DFT results

Crystal  System  Functional  Result
Ag in place of one Si atom 2.7 Å below the Si-terminated hexagonal MoSi2(10-11) surface  -  rev-vdW-DF2  vertical position of Ag above the clean surface's outermost atoms -2.68 Å; off-site displacement of Ag 0.06 Å; shortest Ag–Si distance 2.61 Å; shortest Ag–Mo distance 2.66 Å; QTAIM charge of Ag -0.43 e; max. host atom displacement 0.19 Å
Si/Ti-terminated C54-TiSi2(131) with one Si atom 2.8 Å below the surface replaced by Ag  lattice parameters a < b < c  rev-vdW-DF2  vertical position of Ag above the clean surface's outermost atoms -2.79 Å; off-site displacement of Ag 0.06 Å; shortest Ag–Si distance 2.57 Å; shortest Ag–Ti distance 2.69 Å; QTAIM charge of Ag -0.64 e; max. host atom displacement 0.18 Å